DFT results

Calculations on an O atom (in C6H17HfN2O2; bonded to H, O and Hf; donating an H bond to O) of the adsorbed product of the step O-Hf(NEtMe)3* + H2O2 → O-Hf(NEtMe)2(OOH)* + HNEtMe (earlier: Hf(NEtMe)4 binds at O-H and loses NEtMe as HNEtMe) on (101)-oriented α-cristobalite SiO2 with a single-silanol surface concentration of 4.9 × 10¹⁴ cm⁻² (surface coverage 0.61 nm⁻²) with r²SCAN ΔSCF on r²SCAN+rVV10 geometries (remark: its lab check passed, but had no case like this; the product may have lower forms; less sure, as electrons probably drifted into a level that the hole pulls down) yield an O 1s core-electron binding energy (CEBE) from the adsorbate-free substrate's vacuum level on a scale anchored to one measured line of 538.98 eV, a binding energy offset of the oxygen 1s photoemission peak from the substrate's own peak of 1.01 eV and an O 1s final-state shift vs. the substrate line of -0.53 eV.
With HSE06 ΔSCF on r²SCAN+rVV10 geometries, we obtain for a surface O atom (bonded to H and 2 Hf; 0.1 Å below the adsorbate-free surface's top heavy atom) beside reacted HF (split into F (on Hf) and H (on O)) on monoclinic HfO2 with a fluorinated (001) face carrying bridging fluorine at an areal density of 7.6 nm⁻² (surface coverage 0.95 nm⁻²) (remark: its lab check passed, but had no case like this; one of several forms of this termination; the surface is metastable, as it has a lower form; other products may be lower) an O 1s core-electron binding energy (CEBE) from the adsorbate-free substrate's vacuum level on a scale anchored to one measured line of 538.16 eV and a binding energy offset of the oxygen 1s photoemission peak from the substrate's own peak of 1.68 eV.
Calculations on an O atom (bonded to H and C; donating an H bond to O) of intact adsorbed HCOOH on OH-terminated amorphous Al2O3 (7.2 OH nm⁻²) (surface coverage 0.90 nm⁻²) with HSE06 ΔSCF on r²SCAN+rVV10 geometries (remark: one small patch, and a learned potential made the glass; the surface is metastable, as it has a lower form; at best metastable, as a reacted form is lower; less sure, as electrons probably drifted into a level that the hole pulls down) yield an O 1s core-electron binding energy (CEBE) from the adsorbate-free substrate's vacuum level on a scale anchored to one measured line of 539.67 eV and a binding energy offset of the oxygen 1s photoemission peak from the substrate's own peak of 3.68 eV.
Calculations on a surface O atom (bonded to 3 Zn, and to N of the adsorbate; 1.7 Å below the adsorbate-free surface's top heavy atom) beside reacted NF3 (split into NO (with O from the slab, on O), F (on In and Zn) and 2 × F (on Ga)) on bare amorphous InGaZnO4 (coverage 0.86 per nm²) with HSE06 ΔSCF on r²SCAN+rVV10 geometries (remark: its lab check passed, but had no case like this; one small patch, and a learned potential made the glass; other products may be lower; less sure, as electrons probably drifted into a level that the hole pulls down) yield an O 1s core-electron binding energy (CEBE) from the adsorbate-free substrate's vacuum level on a scale anchored to one measured line of 537.73 eV and a binding energy offset of the oxygen 1s photoemission peak from the substrate's own peak of 1.69 eV.